bare TiN (100) substrate, surface Ti atom (bonded to 5 N, and to O of the adsorbate; 0.5 Å above the adsorbate-free surface's top heavy atom) beside the adsorbed product of the step RuO4 → RuO3* + O*, areal coverage of 0.86 per square nanometer / RPBE ΔSCF on r2SCAN+rVV10 geometries (remark: its lab check passed, but had no case like this; may be in another magnetic state; its calibration, in a metal, may not carry over; the product may have lower forms) / Ti 2p3/2 XPS peak position on a Fermi-referenced binding-energy scale calibrated with one measured line: 454.81 eV
clean C54-TiSi2(001), surface Ti atom (bonded to H and 8 Si, and to C and Ga of the adsorbate; 0.1 Å above the adsorbate-free surface's top heavy atom) beside intact adsorbed GaEt3, areal coverage of 0.64 per square nanometer / PBEsol ΔSCF on r2SCAN+rVV10 geometries (remark: its lab check passed, but had no case like this; the thin slab distorts; the surface is metastable, as it has a lower form; its calibration, in a metal, may not carry over; at best metastable, as a reacted form is lower) / Ti 2p3/2 XPS peak position on a Fermi-referenced binding-energy scale calibrated with one measured line: 454.03 eV